In₂Te₂S (C2/m); r2SCAN+rVV10; in-plane effective electron mass m*_e,∥: 0.28 m_e; electron DOS effective mass: 0.67 m_e; effective density of states in the conduction band at 300 K: 1.4e+19 per cm³; spacing of the two lowest CBs: 0.23 eV; effective hole mass: 0.77 m_e; in-plane hole mass: 0.57 m_e
Pb2CdO2IBr (Cm); r2SCAN+rVV10; in-plane effective electron mass m*_e,∥: 0.35 m_e; electron DOS effective mass: 0.81 m_e; effective density of states in the conduction band at 300 K: 1.8e+19 per cm³; spacing of the two lowest CBs: 0.61 eV; effective hole mass: 1.3 m_e; in-plane hole mass: 1.2 m_e
LaPS₄ (P2₁/c); r2SCAN+rVV10; in-plane effective electron mass m*_e,∥: 1.0 m_e; electron DOS effective mass: 1.2 m_e; effective density of states in the conduction band at 300 K: 3.1e+19 per cm³; spacing of the two lowest CBs: 0.12 eV; effective hole mass: 1.5 m_e; in-plane hole mass: 1.2 m_e
ScSBr (Pmmn); r2SCAN+rVV10; in-plane effective electron mass m*_e,∥: 1.4 m_e; electron DOS effective mass: 4.7 m_e; effective density of states in the conduction band at 300 K: 2.6e+20 per cm³; spacing of the two lowest CBs: 0.00 eV; effective hole mass: 0.71 m_e; in-plane hole mass: 0.50 m_e